{"compound": "Cu₃Fe₆Ni₂Pd", "space_group": "No. 123", "system": "biaxially strained by -1.5% in the (001) plane", "method": "hybrid DFT (HSE06)", "computed band gap [eV]": 0.00}